Calculated properties

[MACE-MPA-0 (machine-learned potential)] tetragonal RuNiGe2 (space group P4/mmm, tetragonal) (remark: without LO-TO splitting): highest zone-center phonon frequency = 205 cm⁻¹
[HSE06+D3] trigonal Sn3S2Se4 (space group P-3m1, trigonal) (remark: without LO-TO splitting): highest zone-center phonon frequency = 335 cm⁻¹
[HISS] orthorhombic Ca2RhNiZn (space group Imm2, orthorhombic) (remark: without LO-TO splitting): highest zone-center phonon frequency = 215 cm⁻¹
[GGA-PBEsol] orthorhombic Bi4Te3O4 (space group Amm2, orthorhombic), lattice fixed to that of Bi4Se3O4 (remark: without LO-TO splitting): highest zone-center phonon frequency = 422 cm⁻¹
[SevenNet-0 (machine-learned potential)] cubic Co2FeAl (space group Fm-3m, cubic), -1.5% uniaxial strain parallel to [111] (remark: without LO-TO splitting): highest zone-center phonon frequency = 329 cm⁻¹
[r²SCAN] Cd2Pb2ZnSe5 (space group R3m), on the lattice of Cd2Hg2ZnSe5 (remark: without LO-TO splitting): highest zone-center phonon frequency = 245 cm⁻¹
[r²SCAN] tetragonal CdZn2STe2 (space group I-4m2, tetragonal), -3% uniaxial strain parallel to [001] (remark: without LO-TO splitting): highest zone-center phonon frequency = 253 cm⁻¹
[HSE] tetragonal TaCo2B2 (space group I4/mmm, tetragonal), -2.25% (110) biaxial strain (remark: without LO-TO splitting): highest zone-center phonon frequency = 725 cm⁻¹
[SevenNet-l3i5 (machine-learned potential)] trigonal Zn2Hg2Se3Te (space group P3m1, trigonal) (remark: without LO-TO splitting): highest zone-center phonon frequency = 193 cm⁻¹
[r²SCAN] Ag2HgSnS3Se (space group Cm), -1% uniaxial strain along [010] (remark: without LO-TO splitting): highest zone-center phonon frequency = 332 cm⁻¹
[r²SCAN] Sn4Se3Te (space group R-3m) (remark: without LO-TO splitting): highest zone-center phonon frequency = 152 cm⁻¹
[r²SCAN] tetragonal B3N2P (space group I-4m2, tetragonal), under 5 GPa pressure (remark: without LO-TO splitting): highest zone-center phonon frequency = 1067 cm⁻¹
[r²SCAN] Be2STe (space group I-42d), +2.4% biaxial strain in the (001) plane (remark: without LO-TO splitting): highest zone-center phonon frequency = 568 cm⁻¹
[PET-OMat-S (machine-learned potential)] L12 PtPd3, -1% (001) biaxial strain (remark: without LO-TO splitting): highest zone-center phonon frequency = 212 cm⁻¹
[GGA-PBEsol] CaZnAl (space group Imma) (remark: without LO-TO splitting): highest zone-center phonon frequency = 320 cm⁻¹
[r²SCAN] cubic AgSeF6 (space group Fm-3m, cubic), lattice fixed to that of AgTeF6 (remark: without LO-TO splitting): highest zone-center phonon frequency = 446 cm⁻¹
[PET-OMAD-S (machine-learned potential)] orthorhombic Lu2S2Te (space group Immm, orthorhombic) (remark: without LO-TO splitting): highest zone-center phonon frequency = 291 cm⁻¹
[GGA-PBEsol] tetragonal SrPb2Bi (space group P4/mmm, tetragonal), +0.8% (110) biaxial strain (remark: without LO-TO splitting): highest zone-center phonon frequency = 127 cm⁻¹
[r²SCAN] trigonal ZrHfNbN3 (space group P3m1, trigonal), -2.25% biaxial (0001) strain at constant perpendicular cell length (remark: without LO-TO splitting): highest zone-center phonon frequency = 575 cm⁻¹
[GGA-PBEsol] rhombohedral Ga2PSb (space group R3m, rhombohedral) (remark: without LO-TO splitting): highest zone-center phonon frequency = 351 cm⁻¹
[GGA-PBEsol] rhombohedral LuZn3InO6 (space group R3m, rhombohedral) (remark: without LO-TO splitting): highest zone-center phonon frequency = 710 cm⁻¹
[r²SCAN] MoSi2-type Au2Al (space group I4/mmm), +0.5% biaxial strain in the (001) plane (remark: without LO-TO splitting): highest zone-center phonon frequency = 186 cm⁻¹
[PET-OMAD-S (machine-learned potential)] LaNiBN (space group P4/nmm) (remark: without LO-TO splitting): highest zone-center phonon frequency = 1084 cm⁻¹
[MACE-MPA-0+D3(BJ) (machine-learned potential)] tetragonal NaCa2AsO (space group P4/mmm, tetragonal) (remark: without LO-TO splitting): highest zone-center phonon frequency = 456 cm⁻¹